Compound & Space group & System & Theory & Remark & Result \\
\hline
dissociation of adsorbed Al(CH₃)₃ into adsorbed Al(CH₃)₂ and CH₃ on the Al/Co-terminated CoAl(110) surface bearing 6.6 Cl atoms per nm² & - & slab cell with a surface area of 0.91 nm² & harmonic transition-state theory on r²SCAN+rVV10//rev-vdW-DF2 & the same calculation in rev-vdW-DF2 missed its lab check on clean surfaces' barriers; the saddle has no imaginary mode on a rigid slab; the energy of spin polarization is rev-vdW-DF2's; the layer rearranges into a higher form than its reference, and a lower one may exist; the slab's lower magnetic state isn't used; DFT didn't follow the whole path & log10 of the rate constant of the forward reaction in s⁻¹ at 200 °C 9.1; log10 of the rate constant of the forward reaction in s⁻¹ at 300 °C 9.3; log10 of the rate constant of the forward reaction in s⁻¹ at 400 °C 9.5; log10 kb (s⁻¹ per site, unit coverages) at 300 °C 4.6 \\
zinc-blende Si₀.₅Ge₀.₅ & #216 & Au dopant on a Si site, an ordered alloy, charge 0, spin 1/2, about Cs symmetry, nucleus: Si with 4 Ge at 2.38 to 2.41 Å, 2.38 Å from the atom with the most spin, mean of 2 alike & r²SCAN on HSE06 geometries & not the lowest state that a search found; the ground state is unsure; sensitive to the k-mesh & Voronoi atomic spin population ρ 0.036 electrons \\
amorphous In-Zn mixed oxide with a molar In-to-Zn ratio of 2:1 & - & O atom (bonded to 3 In and 1 Zn; 3.12 Å from the defect) at an O vacancy (charge 0; the missing O was bonded to 3 In; nearest metals In at 1.9 Å, In at 2.0 Å, In at 2.5 Å, Zn at 3.0 Å and Zn at 3.1 Å) & HSE06 on r²SCAN geometries & such values missed their lab check; a learned potential made the glass & ¹⁷O quadrupole coupling constant (C_Q) 5.19 MHz \\
α-cristobalite SiO2(101) with 4.9 single silanols per nm² & - & reaction O-SiH2(NEt2)* + O3 → O-SiH2(NEtCHMe-OOOH)* (oxidant's insertion; following O-H* + SiH2(NEt2)2 → O-SiH2(NEt2)* + HNEt2; the grafted Si is bonded to one O of the surface), 1.63 nm² cell & HSE06-D3(BJ)//r²SCAN+rVV10 & not checked against measurements; other bonds change too & overall reaction energy, from the separated reactants to the product -2.18 eV \\
glassy Ga₂O₃ & - & Ga atom (bonded to 5 O at 1.86 to 1.97 Å), undefected host, quenched structure no. 7 & r²SCAN with semicore states & such values missed their lab check; a learned potential made the glass & ⁷¹Ga quadrupole coupling C_Q (eQV_zz/h) 16.4 MHz \\
a-InGaZnO (In:Ga:Zn = 2:2:1) & - & O atom (neighbours Zn at 1.91 Å (which has 4 O), Zn at 1.95 Å (5 O), In at 2.05 Å (5 O)), no defects, quench no. 5, restructured to lower energy, spectral broadening 1 eV, energy calibration based on the experimental peak position of ZnO & r²SCAN with a full core hole & such values missed their lab check; a learned potential made the glass & rising-edge energy at 0.25 Mb in the O K-edge absorption spectrum 530.89 eV; O K-edge XAS centroid (528–548 eV) 538.43 eV; energy of the 1st of 4 peaks in the oxygen K-edge X-ray absorption spectrum 532.0 eV; E_peak (O K-edge XAS, 2nd of 4 peaks) 534.6 eV; energy position of peak 3 of 4 in the O K-edge absorption spectrum 536.5 eV; energy of the 4th of 4 peaks in the oxygen K-edge X-ray absorption spectrum 541.4 eV \\
InMe3 adsorbed on Pt(111), with a quarter layer of O in fcc hollows (2×2) & - & coverage 0.94 per nm², intact & r²SCAN+rVV10 & at best metastable, as a reacted form is lower in r2SCAN+rVV10 & shortest In-Pt bond length between adsorbate and surface 3.17 Å; largest change in In-C bond length on adsorption 0.029 Å \\
wurtzite gallium(III) nitride & - & complex formed by a Be dopant on a Ga site and a N vacancy, charge 0, C3v symmetry, atom: the defect's Be, with 3 N as neighbours & DFT-r2SCAN & - & on-site IFC along the stiffest principal axis (rest of the lattice fixed) 14.7 eV/Å²; self-force constant along the middle principal axis with the rest of the lattice frozen 14.4 eV/Å²; smallest eigenvalue of the on-site force-constant matrix with all other atoms held fixed 7.48 eV/Å² \\
elementary step CH₃CH₂OH* → CH₃CHOH* + H* on CH₂CHCH₂-covered Rh(111) with 3.0 preadsorbed CH₂CHCH₂ per nm² & - & slab cell with a surface area of 1.01 nm² & rev-vdW-DF2 & not checked against measurements & ΔrE for separately adsorbed species 0.17 eV \\
amorphous Ga-Zn mixed oxide with a molar Ga-to-Zn ratio of 2:1 & - & Ga atom (bonded to 4 O; 3.72 Å from the defect) at interstitial H (charge +1; as a hydroxyl; nearest metals Ga at 2.4 Å, Zn at 2.5 Å, Zn at 2.6 Å, Ga at 2.7 Å and Ga at 3.0 Å) & DFT-r2SCAN & such values missed their lab check; a learned potential made the glass; includes a lasting rearrangement of the glass & ⁷¹Ga quadrupole coupling C_Q (eQV_zz/h) 8.0 MHz; η (EFG) 0.60 \\
the reaction TaCl5* → TaCl4* + Cl* on Al-terminated Al3Ta(110) precovered with 17.2 H per nm² & - & 1.4 nm² cell & rev-vdW-DF2 & this method missed its lab check on clean surfaces' barriers; the surface itself rearranges; the search may have missed a lower arrangement of the layer; may include a further rebuilding of the surface; it binds differently on the clean surface & change in transition-state energy from the clean surface, with both energies relative to the gas 0.53 eV \\
monoclinic hafnium dioxide & - & complex formed by a Sn dopant on a Hf site and a Ta dopant on a Hf site, M_tot = 1 μ_B at q = -2, M_tot = 2 μ_B at q = -3 & DFT-r2SCAN & the pair isn't bound at some charges; one charge would lose its carrier to a band; such energies were too low in their lab check & E_opt (vertical), electron photoionization to the conduction band from charge -3 0.58 eV \\
ordered Hf₀.₅Zr₀.₅O₂ & #4 & Ag dopant on a Zr site, ordered alloy & DFT-HSE06 & - & minimum Ag–O interatomic distance in charge state +1 1.98 Å; displacement of Ag from the lattice site in charge state +1 0.26 Å; minimum Ag–O interatomic distance in charge state -1 1.99 Å; displacement of Ag from the lattice site in charge state -1 0.24 Å; minimum Ag–O interatomic distance in charge state -2 2.08 Å; displacement of Ag from the lattice site in charge state -2 0.21 Å \\
wurtzite aluminum nitride & - & complex formed by a Mg dopant on an Al site and a Zr dopant on an Al site, charge +1, spin 1/2, about Cs symmetry, nucleus: N with 4 Al at 1.89 Å, 2.89 Å from the atom with the most spin, mean of 2 alike & r²SCAN on HSE06 geometries & - & ¹⁴N NQCC 0.41 MHz; Voronoi atomic spin population ρ 0.066 electrons \\
two-layer stack of CdI₂-type ZnBr₂ atop SnSe₂ in antiparallel AbC BaC order & - & stacking order: bottom → top, anions: uppercase, in-plane lattices: strained to match & DFT (LDA) & not checked against measurements & valence band maximum with respect to the top-surface vacuum level -5.852 eV; CBM energy referenced to the top-surface vacuum level -5.255 eV \\
O vacancy with added H near the interface of HfO₂/SiO₂ on Si(001) & - & located 0.1 Å into the amorphous SiO₂ film from interface 1, the upper (001) silicon surface & DFT-HSE06 & one site in one model & total spin magnetic moment (q = 0) 1 Bohr magnetons; shortest bond length of the H atom, to Si, charge state 0 1.497 Å; IAO partial charge on H (charge state 0) -0.15 e; Hirshfeld spin population of the most spin-polarized atom, Si, charge state 0 0.49 Bohr magnetons \\